| compound | case | theory | remark | reaction threshold energy from thermochemistry at 0 K [eV] |
|---|---|---|---|---|
| RuCl3⁺ formation from gas-phase RuHCl3 (e⁻ + RuHCl3 → RuCl3⁺ + H + 2e⁻) | - | PBE0-D3(BJ)//ωB97X-D3(BJ) | not checked against measurements; a ground state's spin is unsure | 11.70 |
| polar dissociation of an isolated C2F5CN molecule to CF2CF2CN⁺ and F⁻ by electron impact | parent molecule: pentafluoropropionitrile | B2GP-PLYP-D3(BJ)//ωB97X-D3(BJ) | not checked against measurements | 11.29 |
| polar dissociation of an isolated ZnHF molecule to ZnH⁺ and F⁻ by electron impact | - | CCSD(T)//ωB97X-D3(BJ) | not checked against measurements | 10.06 |
| gas-phase dissociative ionization e⁻ + CuCl(NCMe) → Cu(NCMe) + Cl⁺ + 2 e⁻ | NCMe: acetonitrile | ωB97M-V//ωB97X-D3(BJ) | not checked against measurements | 18.10 |